First-principles data

SiO2 on InGaZnO4 (both amorphous, model 2), Sn on Ga's site with added F (charge 0; 5.0 Å into the amorphous InGaZnO4 from the interface; nearest its centre are F at 1.0 Å, Sn at 1.0 Å and O at 2.0 Å) in a stack by PBEsol on HSE06 geometries (remark: atoms' shifts narrowly missed their lab check; one small model of the interface) → initial-state Zn 2p XPS shift produced by the defect at a single atomic site 3.5 Å from its center 0.24 eV, initial-state O 1s XPS shift produced by the defect at a single atomic site 3.5 Å from its center -0.27 eV, initial-state O 1s XPS shift produced by the defect at a single atomic site 3.6 Å from its center -0.12 eV, initial-state Ga 2p XPS shift produced by the defect at a single atomic site 3.7 Å from its center -0.03 eV, initial-state O 1s XPS shift produced by the defect at a single atomic site 3.9 Å from its center -0.03 eV